First-principles data

With rev-vdW-DF2, we obtain for an R-type MoSi2N4 bilayer with AbBcBbA BcCaCcB stacking (under a vertical pressure of 2 GPa, sites lettered from the bottom, anions in capitals) (remark: not checked against measurements) a vertical distance between the nearest atomic planes of adjacent layers of 2.829 Å, an electrostatic potential step Δφ across the slab (vacuum above minus below) of 199.9 mV, an ω_shear (rigid layers) of 22.2 cm^-1, an out-of-plane rigid-layer mode frequency of 42.8 cm^-1 and a ⟨φ⟩_top − ⟨φ⟩_bottom (layer averages of the electrostatic potential at the atoms) of 195.1 mV.
Calculations on wurtzite ZnO(0001) sandwiched between short-circuited N-terminated MoN(0001) electrodes (8 cation planes thick, NiAs-type MoN strained to fit the film, abrupt single-domain model) with r2SCAN+rVV10 (remark: not checked against measurements; an electrode reconstructed; carriers spilled into the film in r2SCAN+rVV10, so barriers and fields reflect a pinned band edge, not the interface) yield an out-of-plane internal field E_int in the film (positive if parallel to the polarization) of -2.7 MV/cm.
Calculations on interstitial H near the interface of Si3N4 on Si(001) (1.5 Å into the amorphous Si3N4 from interface 2, bonded to 1 N at charge +1, bonded to 1 Si at charge -1) with DFT-HSE06 (remark: one site in one model; the H stays a proton, with its electrons on the stack's own atoms) yield a M_tot (spin) for charge state 0 of 1 μ_B, a H–N bond length, the shortest bond of the H atom, in charge state 0 of 1.012 Å, a Q(H) from IAO analysis, charge state 0 of 0.32 e and a largest atomic Hirshfeld spin population, on Si, charge state 0 of 0.52 μ_B.
Calculations on the reaction O-SiH2(NHtBu)* + iPrOH → O-SiH2(OiPr)* + tBuNH2 (co-reactant's ligand exchange; following O-H* + SiH2(NHtBu)2 → O-SiH2(NHtBu)* + tBuNH2; the grafted Si is bonded to one O of the surface) on hydroxylated α-cristobalite SiO2(101) (single silanols, 4.9 OH/nm²) (1.63 nm² cell) with HSE06-D3(BJ)//r2SCAN+rVV10 (remark: not checked against measurements; the by-product is still bonded) yield an E(adsorbed products before desorption) − E(separated reactants) of -0.26 eV and a desorption energy of the gas-phase product of 0.16 eV.
With rev-vdW-DF2, we obtain for a bilayer of GaSe-type Ga2SSe (S-Ga-Ga-Se from the bottom) in AbbA CaaC stacking (sites lettered from the bottom, anions in capitals) (remark: not checked against measurements; sensitive to the choice of valence shells) a relative energy with respect to AbbA BccB stacking of 3.34 meV per unit cell and a vertical distance between the nearest atomic planes of adjacent layers of 3.190 Å.
Calculations on oxygen-site fluorine paired with a missing oxygen atom in θ-Al2O3 (charge 0, spin 1/2, on the O site with 3 Al at a mean 1.83 Å and the O site with 3 Al at a mean 1.79 Å, about C1 symmetry, nucleus: O with 3 Al at 1.78 to 1.84 Å, 3.39 Å from the atom with the most spin) with r2SCAN on HSE06 geometries yield a ¹⁷O nuclear quadrupole coupling e²Qq/h of 2.54 MHz and a spin density integrated over the atom's Voronoi cell of 0.032 electrons.
Calculations on a Ga atom (bonded to 5 O; 3.68 Å from the defect) at interstitial H (charge -1; as H on metal; nearest metals Ga at 1.6 Å, Ga at 2.0 Å, Ga at 2.7 Å, Ga at 2.9 Å and Ga at 2.9 Å) in Ga2O3 (amorphous) with DFT-r2SCAN (remark: not checked against measurements; a learned potential made the glass; usually not the lowest form at this charge; without the cell's charged background, about 0.2 eV higher per unit of positive charge; with the core hole its sign may differ) yield an initial-state Ga 1s core-level binding energy shift relative to the Ga average in the defect-free film of -0.04 eV and an initial-state gallium 1s core-electron binding energy minus that of the same atom without the defect of -0.09 eV.
Calculations on one V atom on free-standing monolayer 1T-SnS2 with two S vacancies, one in each face and as close as they can be with rev-vdW-DF2 on r2SCAN+rVV10 geometries (remark: not checked against measurements; may not be converged; assumes that the spin changes freely; a lower state that displaces an atom of the sheet isn't counted) yield a through-plane migration barrier across the sheet from the deepest site of 1.40 eV.
With harmonic transition-state theory on rev-vdW-DF2, we obtain for the reaction AlH(EtCp)* → AlH* + (EtCp)* on Al/Ir-terminated IrAl(110) (remark: this method missed its lab check on barriers; an adsorbate's ring lies on the surface, and has nearly left its metal) a log10 k_fwd (s⁻¹) at 200 °C of 9.1, a log10 k_fwd (s⁻¹) at 300 °C of 9.9 and a log10 k_fwd (s⁻¹) at 400 °C of 10.4.
Calculations on an O atom (neighbours In at 2.06 Å (which has 5 O), In at 2.08 Å (5 O), In at 2.36 Å (6 O), In at 2.51 Å (6 O)) in amorphous indium-zinc oxide (1:1 In:Zn) (defect-free, quenched sample 5, 1 eV broadening, energy scale calibrated to ZnO's measured peak) with LAK with a full core hole on r2SCAN geometries (remark: not checked against measurements; a learned potential made the glass) yield a maximum cross-section σ_max of the 1st of 3 O K-edge absorption peaks of 1.08 Mb, an O K-edge XAS intensity at the top of peak 2 of 3 (as a cross section) of 0.63 Mb and an O K-edge absorption cross section at the 3rd of 3 peaks of 0.70 Mb.
With r2SCAN on HSE06 geometries, we obtain for silicon-site gold in 4H-SiC [P63mc, #186] (4H polytype, charge -2, spin 1/2, on the hexagonal site of Si, about Cs symmetry, nucleus: C with 3 Si at 1.81 to 1.84 Å and 1 Au at 2.14 Å, 2.14 Å from the atom with the most spin, mean of 2 alike) (remark: in a test radical the isotropic part was over 25% off the all-electron value) a carbon-13 contact hyperfine coupling of 40.8 MHz and an axial component b of the carbon-13 hyperfine tensor (A∥ = a + 2b) of 23.1 MHz.
With r2SCAN+rVV10, we obtain for the removal of one surface atom as SiHBr2(g) on 5.9 HBr nm⁻² on initially bare Si(111) with the (2×2) adatom–rest-atom reconstruction (1.53 nm² cell) (remark: not checked against measurements; a rebuilt layer, which a real surface needn't reach; an upper bound) a removal energy at the easiest site found, with any ligands taken from the surface of 3.03 eV.
With harmonic transition-state theory on RPBE//rev-vdW-DF2, we obtain for the reaction SiH2I2* → SiH2I* + I* on Si-terminated tetragonal WSi2(112) precovered with 4.8 CH3 per nm² (1.24 nm² cell) (remark: the barrier may be too high, as the path starts above the reactants' lowest state; the surface itself rearranges; the layer rearranges into a higher form than its reference, and a lower one may exist; the reactant is unbound in this method, so this means little) a log10 k_fwd (s⁻¹) at 200 °C of -11.6, a log10 k_fwd (s⁻¹) at 300 °C of -7.4 and a log10 k_fwd (s⁻¹) at 400 °C of -4.5.
Calculations on breaking of the Si-Si bond in the anionic cluster Si(OH)3-SiH2BH3⁻ by HF2⁻ in water (B-doped silicon modelled as a cluster) (3 further explicit waters, etchant at 1 mol/L, associative path) with r2SCAN-D4/SMD//B3LYP-D4 (remark: this method missed its lab check; continuum solvation is poor at so high a charge) yield a ΔG_RC relative to isolated reactants (T = 25 °C) of 6.6 kJ mol⁻¹, a Gibbs energy of activation Δ‡G for TS1 measured from the isolated reactants (formation of the Si-F bond, 25 °C) of 56.2 kJ mol⁻¹, a Gibbs free energy change for forming the intermediate adduct from the separated reactants at 25 °C of 47.9 kJ mol⁻¹, a Gibbs energy ΔG of the second TS (silicon–silicon bond cleavage and hydrogen transfer) relative to the separate reactants at 25 °C of 114.2 kJ mol⁻¹ and a ΔG(separated reactants → product complex) at 25 °C of -117.8 kJ mol⁻¹.
With DFT-r2SCAN, we obtain for the sulfur interstitial in WN [Pm-3m, #221] (S takes a site of N and pushes that atom out, under 1 bar each of H2S and H2, if no compound forms) (remark: not checked against measurements; the lowest interstitial has a host atom off its site, which may take a high barrier to reach; in the undisturbed crystal it would dissolve less, bind to vacancies more strongly and perhaps move faster) a log₁₀ c_eq (dissolved S atoms per host atom, T = 100 °C) of -43.0, a log₁₀ c_eq (dissolved S atoms per host atom, T = 400 °C) of -24.9 and a log₁₀ c_eq (dissolved S atoms per host atom, T = 800 °C) of -16.4.
Calculations on the reaction Hf(PMe3)* + 4 F* → Hf vacancy + HfF4(PMe3)(g) at a top Hf atom (originally bonded to 6 F; already out on the surface, 6.3 Å from its lattice site) on surface-fluorinated monoclinic HfO2(-111) (F coverage: 18.3 atoms/nm²) (in a rebuilt form of the surface, 1.31 nm² cell) with RPBE//r2SCAN+rVV10 (remark: not checked against measurements; a state may be metastable; the surface has many rebuilt forms, and lower ones may exist; the surface is metastable, as it has a lower form) yield an energy required for desorption of the etch product of 0.67 eV.
With LAK on r2SCAN geometries, we obtain for an O atom (bonded to 1 In and 3 Zn; 3.58 Å from the defect) at an O vacancy (charge 0; the missing O was bonded to 2 In and 2 Zn; nearest metals In at 1.7 Å, Zn at 2.1 Å, Zn at 2.4 Å, In at 2.6 Å and Zn at 3.2 Å) in amorphous indium-zinc oxide (1:2 In:Zn) (remark: such values missed their lab check; a learned potential made the glass; it may ionize in a larger cell) a ¹⁷O quadrupole coupling constant (C_Q) of -2.04 MHz.
With DFT-r2SCAN, we obtain for Ge on Hf's site in HfN [Fm-3m] (remark: not checked against measurements) a heat of solution of germanium (references: bulk Ge and bulk Hf) of 5.53 eV.
With r2SCAN+rVV10, we obtain for the reaction La-O + H2 → La-H + H-O of one molecule with one La-O bond in amorphous phase of La2O3 (mean over 2 typical bonds) (remark: barely checked against measurements; a learned potential made the glass; probably about 0.2 eV too low, to judge by coupled cluster on molecules; the search is unsure in glasses with a metal; many such bonds gave no path; the molecule may have easier ways to react; at some sites the attacked bond doesn't fully break; the product is barely a minimum; at some sites it includes a lasting rearrangement of the glass) an E_TS (vs. free gas + empty glass) of 0.87 eV.
Calculations on oxygen-site arsenic in bixbyite In2O3 [Ia-3, #206] (charge +3, As relaxed off the site, like an interstitial beside a vacancy) with DFT-r2SCAN yield a distance of the arsenic atom from its nominal lattice position of 1.68 Å.
Calculations on the band of the symmetric W-C stretch of C bonded to O and W (mixed with the skeletal bend at C bonded to O and W; one mode per cell) at the reacting site after the step W(CO)6 → W(CO)5* + CO* on adsorbate-free Mo(110) (1.1 nm² cell) with rev-vdW-DF2 (remark: such values missed their lab check in r2SCAN+rVV10; the product may have lower forms) yield an ω_harm of 419 cm^-1.
Calculations on (Dy, Ta) co-doped anatase TiO2 (1 Dy_Ti + 1 Ta_Ti in 16 f.u.) (lowest arrangement found, stress-free, space group P1, the ideal anatase cell's axes a ≤ b, single domain at 0 K and fixed strain) with DFT (LDA) (remark: the same calculation in r2SCAN+rVV10 missed its lab check; the cell is polar, so this may be a frozen ferroelectric's response) yield an ε_r along a between E = −1 and +1 MV/cm of 68.7, a P(1 MV/cm) − P(0) along a in the stiffer sense of 5.83 μC/cm2, an energy storage density (ESD) at 1 MV/cm in the stiffer of the ±a directions of 2.59 J/cm³, an electric-field-induced polarisation at 1 MV/cm along the softer of the ±a directions of 6.17 μC/cm2 and an energy storage density (ESD) at 1 MV/cm in the softer of the ±a directions of 2.65 J/cm³.
Calculations on a t-HfO2 (112) slab in vacuum (P42/nmc, 8 cation layers) (indexed on a 3.6 × 3.6 × 5.2 Å cell, with 1 HCl taken up on each face per 36 Å² cell) with r2SCAN+rVV10 (remark: not checked against measurements; the bare film is only metastable; it may have no barrier to the lower form; sensitive to the arrangement of H; only metastable) yield an ionisation potential shift relative to the clean slab (measured from the bulk valence band maximum, averaged over the two faces) of 2.64 eV.
Calculations on titanium-site chromium in anatase TiO2 (charge +1, spin 1/2, about Cs symmetry, nucleus: Ti with 6 O at 1.87 to 2.02 Å, 3.0 Å from the atom with the most spin, mean of 2 alike) with DD-PBE0 on HSE06 geometries yield a spin density integrated over the atom's Voronoi cell of 0.008 electrons.
With DFT-r2SCAN, we obtain for a silicon vacancy with 2 added hydrogen atoms near the interface of Si4O5N2 on silicon(001) (1.0 Å into the Si from interface 1) (remark: one site in one model; includes a wider rearrangement of the stack; not checked against measurements) an energy required to remove 2 H as free atoms, with the charge staying at 0 of 6.48 eV, an E_bind (positive = bound) referenced to 2 H atoms in vacuum, E_F = E_V of Si of 6.30 eV, an E_b relative to 2 isolated H atoms (E_b > 0 if bound), E_F at midgap of Si of 6.48 eV and an E_b relative to 2 isolated H atoms (E_b > 0 if bound), E_F at the conduction band minimum of Si of 6.48 eV.
With r2SCAN+rVV10, we obtain for a neutral O atom on As's site in clean GaAs(111)B(2×2) slab (1.66 nm² cell) (remark: includes a rearrangement of the surface) a mean O–host bond length in the top atomic layer (a threefold site) of 1.96 Å and a mean O–host bond distance with O in the 3rd atomic layer of 2.12 Å.
Calculations on the reaction Hf-O + CH3OH → Hf-OCH3 + H-O of one molecule with one Hf-O bond in amorphous phase of HfSiO4 (at one 2.11 Å bond picked as typical, with the attacked Hf bonded to 6 O, and the leaving O to 1 Si and 2 Hf at angles of 92° and 135° to the bond, before the molecule comes) with r2SCAN+rVV10 (remark: a learned potential made the glass) yield a partial charge of the attacked hafnium from Bader analysis of 2.69 e and a net Bader charge on the departing O of -1.49 e.
With B3LYP-D4/C-PCM, we obtain for the third transition state in the aqueous cleavage of the B-O bond of B(OH)2-OSi(OH)3 (a cluster model of borosilicate glass) by acid hydrolysis with H3O⁺ (6 further explicit waters, etchant at 1 mol/L, associative path; at this point: B-O breaks and H transfer) a r(B–O_leaving) of 1.661 Å and an absolute value of the imaginary frequency of 557 cm^-1.
With ωB97M-V/C-PCM//B3LYP-D4, we obtain for the aqueous cleavage of the Si-O bond of Si(OH)2-O in the ring Si(OH)2O(SiH2O)2 (a cluster model of strained SiO2) by HO2⁻ (keeping its O-O bond) (3 further explicit waters, etchant at 1 mol/L, associative path) (remark: this method missed its lab check; the change with temperature is unreliable) a decadic logarithm of the Eyring–Polanyi rate per bond in s⁻¹ at 80 °C with etchant at 1 mol dm⁻³ of 5.4.
With RPBE//r2SCAN+rVV10, we obtain for the ligand transfer Cl* + HCOOH → HCOO* + HCl, which hands HCOO to a top La atom (originally bonded to 8 Cl) on (10-10)-oriented LaCl3 surface (1.96 nm² cell) (remark: r2SCAN+rVV10 missed its lab check on barriers) an activation barrier relative to the adsorbed state of 1.23 eV, an apparent activation barrier relative to the separated reactants of 0.75 eV and a transition-state energy relative to the adsorbed products of 0.88 eV.
Calculations on the metathesis reaction W(CH3)6 + Zn(C2H5)2 → W(C2H5)(CH3)5 + Zn(C2H5)(CH3) in the gas phase with transition-state theory with Eckart tunneling on PW6B95-D3(BJ)//ωB97X-D3(BJ) (remark: not checked against measurements; overstated, as the saddle lies below the reactants) yield a log10 of the high-pressure-limit rate constant (cm³ molecule⁻¹ s⁻¹) at 100 °C of -18.2, a log10 of the high-pressure-limit rate constant (cm³ molecule⁻¹ s⁻¹) at 200 °C of -18.1, a log10 of the high-pressure-limit rate constant (cm³ molecule⁻¹ s⁻¹) at 300 °C of -17.9 and a log10 of the high-pressure-limit rate constant (cm³ molecule⁻¹ s⁻¹) at 400 °C of -17.8.
With DFT-r2SCAN, we obtain for a Ga atom (bonded to 5 O; to 4 O without the defect; 2.45 Å from the defect) at interstitial H (charge +1; as a hydroxyl; nearest metals Ga at 2.4 Å, Ga at 2.6 Å, In at 2.8 Å, In at 3.1 Å and Zn at 3.3 Å) in low-density amorphous InGaZnO4 (5.24 g/cm³) (remark: such values missed their lab check; a learned potential made the glass; includes a lasting rearrangement of the glass; the sign means little, as η is near 1) a ⁷¹Ga quadrupolar coupling constant C_Q of 15.5 MHz and an EFG tensor asymmetry of 0.90.